Simulation summary

clean (0001) face of Al2O3 in the alpha phase, surface O atom (bonded to 3 Al, and to Ta of the adsorbate; level with the adsorbate-free surface's top heavy atom; one of 3 alike) beside intact adsorbed TaCl5, adsorbed at a surface density of 0.73 × 10¹⁴ per cm² by PBEsol ΔSCF on r²SCAN+rVV10 geometries (remark: its lab check passed, but had no case like this) -> core-level O 1s binding energy (from the vacuum level of the adsorbate-free surface, calibrated to one measured line) 536.44 eV, core-level O 1s binding-energy shift (relative to the substrate's own line) 0.98 eV
Ir(111) surface with a 1/4 ML (2×2) oxygen overlayer in fcc hollow sites, O atom (bonded to O, and to Ir of the surface) of intact adsorbed O3, adsorbed at a surface density of 0.98 × 10¹⁴ per cm² by RPBE ΔSCF on r²SCAN+rVV10 geometries (remark: at best metastable, as a reacted form is lower) -> core-level O 1s binding energy (from the Fermi level, calibrated to one measured line) 530.75 eV
bare NiSi(010), in the setting Pnma, whose b is the shortest axis, O atom (bonded to C and Si, and to Si of the surface) of intact adsorbed SiMe3(OMe), coverage 0.89 per nm² by r²SCAN ΔSCF on r²SCAN+rVV10 geometries (remark: its lab check passed, but had no case like this; the thin slab distorts; the surface is metastable, as it has a lower form) -> core-level O 1s binding energy (from the Fermi level, calibrated to one measured line) 533.86 eV
hydroxylated (-111) surface of monoclinic HfO2 with 2.3 terminal and 2.3 bridging OH groups per nm², O atom (in Cl3MoO; bonded to Mo) of the adsorbed product of the step O-H* + MoOCl4 → O-MoOCl3* + HCl, adsorbed at a surface density of 0.76 × 10¹⁴ per cm² by PBEsol ΔSCF on r²SCAN+rVV10 geometries (remark: its lab check passed, but had no case like this; the product may have lower forms; less sure, as electrons probably drifted into a level that the hole pulls down) -> core-level O 1s binding energy (from the vacuum level of the adsorbate-free surface, calibrated to one measured line) 536.13 eV, core-level O 1s binding-energy shift (relative to the substrate's own line) 0.78 eV
SiO2 (amorphous, 4.1 surface OH per nm²), surface O atom (bonded to Si, and to Si of the adsorbate; 0.3 Å below the adsorbate-free surface's top heavy atom; one of 2 alike) beside the adsorbed product of the step O-H* + O-SiH(NMe2)2* → (O)2SiH(NMe2)* + HNMe2 (earlier: SiH(NMe2)3 binds at O-H and loses NMe2 as HNMe2), adsorbed at a surface density of 0.69 × 10¹⁴ per cm² by PBEsol ΔSCF on r²SCAN+rVV10 geometries (remark: its lab check passed, but had no case like this; one small patch, and a learned potential made the glass; the surface is metastable, as it has a lower form; the product may have lower forms) -> core-level O 1s binding energy (from the vacuum level of the adsorbate-free surface, calibrated to one measured line) 538.11 eV, core-level O 1s binding-energy shift (relative to the substrate's own line) -0.05 eV
pristine (-111) facet of m-ZrO2, O atom (bonded to C, and to Zr of the surface; accepting an H bond from O) of intact adsorbed acetylacetone (enol), adsorbed at a surface density of 0.75 × 10¹⁴ per cm² by PBEsol ΔSCF on r²SCAN+rVV10 geometries (remark: its lab check passed, but had no case like this; at best metastable, as a reacted form is lower) -> core-level O 1s binding energy (from the vacuum level of the adsorbate-free surface, calibrated to one measured line) 536.09 eV, core-level O 1s binding-energy shift (relative to the substrate's own line) 0.75 eV
TiN(001)/a-ZrO2/TiN(001) (+5.2 O/nm²), O atom (bonded to 2 Ti at 1.90 to 2.03 Å and 1 Zr at 2.11 Å; 1.8 Å into the amorphous ZrO2 from the electrode's outer plane) in a stack by PBEsol ΔSCF on r²SCAN geometries (remark: atoms' shifts narrowly missed their lab check; one small model of the interface; the oxide's binding energies are probably too high) -> core-level O 1s binding energy (from the Fermi level, calibrated to one measured line) 529.70 eV
amorphous SiO2 between Pt(111) electrodes, mean line of the regular O atoms 3 to 5.5 Å from the metal in the amorphous SiO2 in a stack by LAK ΔSCF on r²SCAN geometries (remark: one small model of the interface; the stack has a lower, rebuilt form; the oxide's binding energies are probably too high) -> core-level O 1s binding energy (from the Fermi level, calibrated to one measured line) 532.20 eV
bare W(110) surface, O atom (in C5O5W; bonded to C, and to W of the surface) of reacted W(CO)6 (split into C5O5W (on W) and CO (on W)), adsorbed at a surface density of 0.88 × 10¹⁴ per cm² by RPBE ΔSCF on r²SCAN+rVV10 geometries (remark: its lab check passed, but had no case like this; other products may be lower) -> core-level O 1s binding energy (from the Fermi level, calibrated to one measured line) 530.88 eV
amorphous Al2O3 sandwiched between W(110) electrodes with 6.2 additional O atoms/nm², mean line of the regular O atoms 3 to 5.5 Å from the metal in the amorphous Al2O3 in a stack by r²SCAN ΔSCF (remark: one small model of the interface; the stack has a lower, rebuilt form; the oxide's binding energies are probably too high) -> core-level O 1s binding energy (from the Fermi level, calibrated to one measured line) 532.08 eV
Si(100)-(2×1) slab with one OH at the same end of every dimer in a row and one H at the opposite end, O atom (in CH2O2; bonded to C, and to Si of the surface) of reacted HCOOH (inserted into a surface Si-Si bond), adsorbed at a surface density of 0.85 × 10¹⁴ per cm² by HSE06 ΔSCF on r²SCAN+rVV10 geometries (remark: other products may be lower) -> core-level O 1s binding energy (from the vacuum level of the adsorbate-free surface, calibrated to one measured line) 536.23 eV
(0001)-oriented β-Si3N4 with surface concentrations of 6.0 × 10¹⁴ NH2/cm² and 6.0 × 10¹⁴ NH/cm², O atom (in C8H10O2Ru; bonded to C; one of 2 alike) of the adsorbed product of the step Ru(dmbd)(CO)3 → Ru(dmbd)(CO)2* + CO (dmbd = 2,3-dimethylbutadiene), adsorbed at a surface density of 0.67 × 10¹⁴ per cm² by PBEsol ΔSCF on r²SCAN+rVV10 geometries (remark: its lab check passed, but had no case like this; the product may have lower forms) -> core-level O 1s binding energy (from the vacuum level of the adsorbate-free surface, calibrated to one measured line) 536.57 eV
Ru(0001)-p(2×2)-O (θ = 1/4, hcp sites), surface O atom (bonded to 3 Ru, and to Al of the adsorbate; 0.2 Å above the adsorbate-free surface's top heavy atom) beside reacted AlMe3 (split into C2H6Al (on O and Ru) and CH3 (on Ru)), adsorbed at a surface density of 0.99 × 10¹⁴ per cm² by RPBE ΔSCF on r²SCAN+rVV10 geometries (remark: its lab check passed, but had no case like this; other products may be lower) -> core-level O 1s binding energy (from the Fermi level, calibrated to one measured line) 530.67 eV
bare Ge(100), with buckled dimers (p(2×2)), O atom (in ClMoO2; bonded to Mo, and to Ge of the surface) of the adsorbed product of the step MoO2Cl2 → MoO2Cl* + Cl*, coverage 0.78 per nm² by r²SCAN ΔSCF on r²SCAN+rVV10 geometries (remark: its lab check passed, but had no case like this; the product may have lower forms; less sure, as electrons probably drifted into a level that the hole pulls down) -> core-level O 1s binding energy (from the vacuum level of the adsorbate-free surface, calibrated to one measured line) 535.13 eV
InGaZnO4 (amorphous, 6.9 surface OH per nm²), surface O atom (bonded to H and Ga, and to Zn of the adsorbate; donating an H bond to O; 0.2 Å above the adsorbate-free surface's top heavy atom) beside intact adsorbed ZnMe2, adsorbed at a surface density of 0.86 × 10¹⁴ per cm² by r²SCAN ΔSCF on r²SCAN+rVV10 geometries (remark: its lab check passed, but had no case like this; one small patch, and a learned potential made the glass; the surface is metastable, as it has a lower form) -> core-level O 1s binding energy (from the vacuum level of the adsorbate-free surface, calibrated to one measured line) 536.58 eV, core-level O 1s binding-energy shift (relative to the substrate's own line) 2.03 eV, initial-state part of the O 1s shift (relative to the substrate's own line) 0.71 eV, final-state (screening) part of the O 1s shift (relative to the substrate's own line) 1.32 eV
SiO2 (amorphous) on Ga2O3(010) (β phase), mean line of the regular O atoms inside the β-Ga2O3 in a stack by PBEsol ΔSCF on HSE06 geometries (remark: one small model of the interface) -> core-level O 1s binding energy (from the valence band maximum of β-Ga2O3, calibrated to one measured line) 529.07 eV
amorphous HfO2 between TiN(001) electrodes with 5.2 more O per nm², O atom (bonded to 1 Si at 1.66 Å and 2 Hf at 2.23 to 2.27 Å; bonded to the added Si; 2.0 Å into the amorphous HfO2 from the electrode's outer plane) at Si on Ti's site (0.9 Å outside the electrode's outer plane) in a stack by LAK ΔSCF on r²SCAN geometries (remark: atoms' shifts narrowly missed their lab check; one small model of the interface; the stack has a lower, rebuilt form; includes a wider rearrangement of the stack; atoms move off their sites; the oxide's binding energies are probably too high) -> core-level O 1s binding energy (from the Fermi level, calibrated to one measured line) 530.67 eV
Mo(110) with one threefold-site O atom per two top-layer Mo atoms (2×1 periodicity), O atom (bonded to C, and to 2 Mo of the surface; O-C 1.19 Å, O-surface Mo 2.40 to 2.56 Å) of intact adsorbed Mo(CO)6, adsorbed at a surface density of 0.89 × 10¹⁴ per cm² by PBEsol ΔSCF on r²SCAN+rVV10 geometries (remark: its lab check passed, but had no case like this; at best metastable, as a reacted form is lower) -> core-level O 1s binding energy (from the Fermi level, calibrated to one measured line) 532.74 eV
fluorinated MgO(111), with 13.1 bridging F per nm² by PBEsol ΔSCF on r²SCAN+rVV10 geometries (remark: its lab check passed, but had no case like this) -> core-level O 1s binding energy (interior line, about 3 Å deep, from the vacuum level, calibrated to one measured line) 536.72 eV
Si(001)–Si2N2O interface, mean line of the regular O atoms inside the amorphous Si2N2O in a stack by HSE06 ΔSCF (remark: one small model of the interface) -> core-level O 1s binding energy (from the valence band maximum of Si, calibrated to one measured line) 531.49 eV